Formula; Space group; Theory; Remark; Wavenumber of the lowest-lying optical phonon at the Brillouin zone centre (negative if imaginary) [cm^-1]
FePt2Ga; P4/mmm; PET-OMat-S (machine-learned potential); -; 49.90
MnAl2TiO6; R3; MACE-MPA-0 (machine-learned potential); not the ground state; 165.4
EuPt; P63/mmc; PET-OMat-S (machine-learned potential); -; 82.37
ordered Mg0.25Cd0.75Se0.25Te0.75; Cm; DFT-PBEsol; -; 27.38